Calculated properties

amorphous oxide of In and Ga in the atomic ratio 1:5, O atom (bonded to 1 In and 3 Ga; to 1 In and 2 Ga without the defect; 3.20 Å from the defect) at interstitial H (charge -1; as a hydroxyl; nearest metals Ga at 2.6 Å, In at 2.7 Å, Ga at 2.8 Å, Ga at 3.1 Å and Ga at 3.2 Å) by r²SCAN (remark: not checked against measurements; a learned potential made the glass; metals trap two of the electrons, and in HSE06 such forms are almost never as stable as charge +1; includes a lasting rearrangement of the glass; without the cell's charged background, about 0.2 eV higher per unit of positive charge; with the core hole its sign may differ) → initial-state O 1s binding energy relative to the average for oxygen in the defect-free film -0.58 eV, initial-state O 1s core-level binding energy shift relative to the same atom in the defect-free structure -0.29 eV
amorphous Ga-Zn oxide (Ga:Zn = 5:1), O atom (bonded to 3 Ga; 3.00 Å from the defect) at an O vacancy (charge +2; the missing O was bonded to 3 Ga; nearest metals Ga at 2.1 Å, Ga at 2.6 Å, Ga at 2.7 Å, Ga at 2.9 Å and Ga at 3.8 Å) by r²SCAN (remark: not checked against measurements; a learned potential made the glass; includes a lasting rearrangement of the glass; without the cell's charged background, about 0.2 eV higher per unit of positive charge; with the core hole its sign may differ) → initial-state O 1s binding energy relative to the average for oxygen in the defect-free film 0.32 eV, initial-state O 1s core-level binding energy shift relative to the same atom in the defect-free structure 0.30 eV
amorphous oxide of Ga and Zn in the atomic ratio 1:1, O atom (bonded to 2 Ga and 1 Zn; 2.85 Å from the defect) at an O vacancy holding two H (charge 0; as two H on metals; the missing O was bonded to 2 Ga and 1 Zn; nearest metals Ga at 1.8 Å, Zn at 2.0 Å, Zn at 3.0 Å, Zn at 3.1 Å and Ga at 3.2 Å) by r²SCAN (remark: not checked against measurements; a learned potential made the glass; includes a lasting rearrangement of the glass; with the core hole its sign may differ) → initial-state O 1s binding energy relative to the average for oxygen in the defect-free film 0.06 eV, initial-state O 1s core-level binding energy shift relative to the same atom in the defect-free structure -0.10 eV
amorphous oxide of In and Zn in the atomic ratio 2:1, O atom (bonded to 2 In and 1 Zn; 3.46 Å from the defect) at interstitial H (charge +1; as a hydroxyl; nearest metals Zn at 2.4 Å, In at 2.5 Å, Zn at 2.5 Å, In at 2.9 Å and Zn at 3.1 Å) by r²SCAN (remark: not checked against measurements; a learned potential made the glass; without the cell's charged background, about 0.2 eV higher per unit of positive charge; with the core hole its sign may differ) → initial-state O 1s binding energy relative to the average for oxygen in the defect-free film -0.45 eV, initial-state O 1s core-level binding energy shift relative to the same atom in the defect-free structure 0.25 eV
amorphous In-Zn oxide (In:Zn = 1:3), O atom (bonded to 1 In and 3 Zn; 3.53 Å from the defect) at interstitial H (charge -1; as H on metal; nearest metals Zn at 1.6 Å, In at 1.9 Å, Zn at 2.7 Å, Zn at 3.0 Å and Zn at 3.1 Å) by r²SCAN (remark: not checked against measurements; a learned potential made the glass; usually not the lowest form at this charge; without the cell's charged background, about 0.2 eV higher per unit of positive charge; with the core hole its sign may differ) → initial-state O 1s binding energy relative to the average for oxygen in the defect-free film 0.21 eV, initial-state O 1s core-level binding energy shift relative to the same atom in the defect-free structure 0.17 eV
amorphous oxide of In and Ga in the atomic ratio 1:1, O atom (neighbours Ga at 1.83 Å (which has 4 O), Ga at 1.92 Å (4 O), Ga at 1.96 Å (3 O); 3.3 Å from the defect) at an O vacancy (charge 0; the missing O was bonded to 3 In and 1 Ga; nearest metals Ga at 1.6 Å, In at 2.1 Å, In at 2.6 Å, In at 2.6 Å and Ga at 3.6 Å) by r²SCAN (remark: not checked against measurements; a learned potential made the glass; with the core hole its sign may differ) → initial-state O 1s binding energy relative to the average for oxygen in the defect-free film 0.73 eV, initial-state O 1s core-level binding energy shift relative to the same atom in the defect-free structure -0.35 eV
amorphous In-Zn oxide (In:Zn = 1:1), O atom (bonded to 1 In and 3 Zn; 2.70 Å from the defect) at an O vacancy holding one H (charge +1; as H on metal; the missing O was bonded to 1 In and 3 Zn; nearest metals Zn at 2.0 Å, In at 2.2 Å, Zn at 2.3 Å, In at 3.0 Å and Zn at 3.1 Å) by r²SCAN (remark: not checked against measurements; a learned potential made the glass; includes a lasting rearrangement of the glass; without the cell's charged background, about 0.2 eV higher per unit of positive charge; with the core hole its sign may differ) → initial-state O 1s binding energy relative to the average for oxygen in the defect-free film -0.08 eV, initial-state O 1s core-level binding energy shift relative to the same atom in the defect-free structure 0.25 eV
a-InGaZnO (In:Ga:Zn = 3:1:1), O atom (bonded to 2 In and 1 Ga; to 2 In, 1 Ga and 1 Zn without the defect; 2.29 Å from the defect) at an O vacancy (charge +2; the missing O was bonded to 1 In and 2 Ga; nearest metals Ga at 2.1 Å, Ga at 2.2 Å, In at 2.8 Å, In at 3.4 Å and In at 3.5 Å) by r²SCAN (remark: not checked against measurements; a learned potential made the glass; without the cell's charged background, about 0.2 eV higher per unit of positive charge; with the core hole its sign may differ) → initial-state O 1s binding energy relative to the average for oxygen in the defect-free film -0.24 eV, initial-state O 1s core-level binding energy shift relative to the same atom in the defect-free structure 0.14 eV